Task: estimate the rev-vdW-DF2 on r2SCAN+rVV10 geometries result for the reaction Sn-O + NH3 → Sn-NH2 + H-O of one molecule with one Sn-O bond in glassy ZnSnO₃ (at one 2.03 Å bond picked as typical, with the attacked Sn bonded to 6 O, and the leaving O to 1 Zn and 2 Sn at angles of 106° and 128° to the bond) (remark: barely checked against measurements; a learned potential made the glass; other bonds change too; probably about 0.2 eV too low, to judge by coupled cluster on molecules; the search is unsure in glasses with a metal; the energy may include a settling of the glass; a higher saddle may lie on the way).
Answer: transition-state energy (relative to the free gas and the empty glass) 2.66 eV

Task: estimate the rev-vdW-DF2 on r2SCAN+rVV10 geometries result for the reaction Si-O + NH3 → Si-NH2 + H-O of one molecule with one Si-O bond in glassy La₂Si₂O₇ (mean over 2 typical bonds) (remark: barely checked against measurements; a learned potential made the glass; probably about 0.2 eV too low, to judge by coupled cluster on molecules; the search is unsure in glasses with a metal; at some sites the attacked bond doesn't fully break; a higher saddle may lie on the way; at some sites it includes a lasting rearrangement of the glass).
Answer: transition-state energy (relative to the free gas and the empty glass) 2.16 eV